Computed values

Within r²SCAN, the (0001) surface of hexagonal CoNb₃S₆ [P6₃22] (terminated by half a layer of Co, with 3 S beneath) is found to have a sphere-integrated magnetic moment of the topmost cobalt atoms of 1.90 μ_B.
Within r²SCAN, the (001) surface of Sr2RhO4 [I4/mmm] (ending in O over Sr) is found to have a sphere-integrated magnetic moment of the topmost rhodium atoms of 0.57 μ_B.
Within r²SCAN, the (100) surface of monoclinic Ca₂Rh₃O₈ [C2/m] (Ca-terminated, with 4 O beneath) is found to have a sphere-integrated magnetic moment of the topmost rhodium atoms of 0.43 μ_B.
Within r²SCAN, the (101) surface of orthorhombic YMnGe [Pnma] (YGe-terminated, with Y beneath) is found to have a sphere-integrated magnetic moment of the topmost manganese atoms of 3.92 μ_B.
Within r²SCAN, the (11-1) surface of Sr3CuPtO6 [C2/c] (ending in Sr over Sr and 2 O) is found to have a sphere-integrated magnetic moment of the topmost copper atoms of 0.61 μ_B.
The (11-1) surface of CaWF5 [C2/c] (ending in half a plane of W over 2 F) was studied in r2SCAN+U, where its sphere-integrated magnetic moment of the topmost tungsten atoms equals 1.66 μ_B.
Within r2SCAN+U, the (011) surface of triclinic Cs₃MnO₃ [P1̄] (Cs-terminated, with Cs and Cs beneath) (remark: The ionisation energy lies outside the usual range, so it may be wrong) is found to have a sphere-integrated magnetic moment of the topmost manganese atoms of 3.15 μ_B.
The (11-1) surface of CoIn2 [P-1] (ending in In over Co) was studied in r²SCAN, where its sphere-integrated magnetic moment of the topmost cobalt atoms equals 1.59 μ_B.
Within r²SCAN, the (01-12) surface of Ba6Os2ON6 [R-3] (ending in half a plane of O over 2 Ba) is found to have a sphere-integrated magnetic moment of the topmost osmium atoms of 0.18 μ_B.
The (100) surface of L10 VPt (terminated by half a layer of Pt, with V beneath) was studied in r²SCAN, where its sphere-integrated magnetic moment of the topmost vanadium atoms equals 1.61 μ_B.
The (001) surface of monoclinic MnIn₂Zr₂S₆ [C2/m] (terminated by half a layer of In, with 3 S beneath) was studied in r²SCAN, where its sphere-integrated magnetic moment of the topmost manganese atoms equals 4.33 μ_B.
Within r²SCAN, the (001) surface of monoclinic Fe₃Pd₄ [C2/m] (Pd-terminated, with Pd and Fe beneath) is found to have a sphere-integrated magnetic moment of the topmost palladium atoms of 0.32 μ_B and a sphere-integrated magnetic moment of the topmost iron atoms of 3.28 μ_B.
The (101) surface of orthorhombic CoPd₂Se₂ [Ibam] (Pd-terminated, with Se beneath) was studied in r²SCAN, where its sphere-integrated magnetic moment of the topmost cobalt atoms equals 1.78 μ_B.
The (100) surface of orthorhombic YCrS₃ [Pnma] (terminated by 2 S, with Y beneath) was studied in r²SCAN, where its sphere-integrated magnetic moment of the topmost chromium atoms equals 2.67 μ_B.
Within r²SCAN, the (120) surface of wurtz-stannite Cu₂MnSiS₄ (CuS-terminated, with MnS and S beneath) is found to have a sphere-integrated magnetic moment of the topmost manganese atoms of 4.14 μ_B.
Within r2SCAN+rVV10, the (011) surface of triclinic C₂₄H₃₂CuN₄O₆ [P1̄] (terminated by H (out of 3 H), with 2 H (out of 3 H) and 2 H beneath) is found to have a sphere-integrated magnetic moment of the topmost copper atoms of 0.66 μ_B.
The (001) surface of monoclinic Ag₂Ni₂TeO₆ [C2/m] (terminated by half a layer of Ag, with 3 O beneath) was studied in r2SCAN+U, where its sphere-integrated magnetic moment of the topmost nickel atoms equals 1.68 μ_B.
Within r²SCAN, the (101̄0) surface of hexagonal La₃MnFeS₇ [P6₃] (terminated by half a layer of Mn, with S beneath) is found to have a sphere-integrated magnetic moment of the topmost manganese atoms of 3.97 μ_B and a sphere-integrated magnetic moment of the topmost iron atoms of 3.55 μ_B.
Within r2SCAN+U, the (101̄1) surface of rhombohedral MgMn(CO₃)₂ [R3̄] (terminated by half a layer of MgO₂, with CO beneath) is found to have a sphere-integrated magnetic moment of the topmost manganese atoms of 4.18 μ_B.
The (001) surface of orthorhombic FeTe [Cmme] (Te-terminated, with 2 Fe beneath) was studied in r2SCAN+rVV10, where its sphere-integrated magnetic moment of the topmost iron atoms equals 3.07 μ_B.
Within r²SCAN, the (310) surface of monoclinic Co₅Ir [C2/m] (Co₅Ir-terminated, with Co₅Ir beneath) is found to have a sphere-integrated magnetic moment of the topmost cobalt atoms of 2.12 μ_B and a sphere-integrated magnetic moment of the topmost iridium atoms of 0.82 μ_B.
Within r2SCAN+rVV10, the (101̄) surface of monoclinic Gd(NO₃)(OH)₂ [P2₁] (terminated by 2 O, with H beneath) is found to have a sphere-integrated magnetic moment of the topmost gadolinium atoms of 6.88 μ_B.
The (010) surface of CuIrF6 [P-1] (ending in F over 2 F) was studied in r²SCAN, where its sphere-integrated magnetic moment of the topmost copper atoms equals 0.69 μ_B and its sphere-integrated magnetic moment of the topmost iridium atoms equals 0.54 μ_B.
Within r2SCAN+U, the (001) surface of monoclinic NaFe(SO₄)F·2H₂O [P2₁/m] (O-terminated, with O and 2 H beneath) is found to have a sphere-integrated magnetic moment of the topmost iron atoms of 3.43 μ_B.
The (0001) surface of hexagonal ZrMn₆GaSn₅ [P6̄m2] (terminated by half a layer of Sn, with Sn beneath) was studied in r²SCAN, where its sphere-integrated magnetic moment of the topmost manganese atoms equals 3.78 μ_B.
The (101) surface of tetragonal Eu₃Bi₂S₄F₄ [I4/mmm] (F-terminated, with Eu and S beneath) was studied in r2SCAN+rVV10, where its sphere-integrated magnetic moment of the topmost europium atoms equals 6.62 μ_B.
Within r2SCAN+U, the (101) surface of olivine MnPO₄ (terminated by 2 O, with O beneath) is found to have a sphere-integrated magnetic moment of the topmost manganese atoms of 3.40 μ_B.
The (101) surface of tetragonal PaCl₄ [I4₁/amd] (Cl-terminated, with Cl and 2 Cl beneath) was studied in r2SCAN+rVV10, where its sphere-integrated magnetic moment of the topmost protactinium atoms equals 0.88 μ_B.
Within r2SCAN+U, the (100) surface of monoclinic Ti₃V₂O₉ [C2/c] (O-terminated, with Ti beneath) is found to have a sphere-integrated magnetic moment of the topmost vanadium atoms of 1.38 μ_B.
Within r²SCAN, the (112̄0) surface of hexagonal V₃AsTe₃ [P6₃/m] (Te-terminated, with Te, VTe and V beneath) is found to have a sphere-integrated magnetic moment of the topmost vanadium atoms of 1.80 μ_B.
Within r2SCAN+U, the (011̄2) surface of rhombohedral Ba₆Ni₅O₁₅ [R32] (O-terminated, with Ni beneath) is found to have a sphere-integrated magnetic moment of the topmost nickel atoms of 0.91 μ_B.
Within r²SCAN, the (100) surface of EuAl2 [Fd-3m] (ending in half a plane of Al over Eu) is found to have a sphere-integrated magnetic moment of the topmost europium atoms of 6.99 μ_B.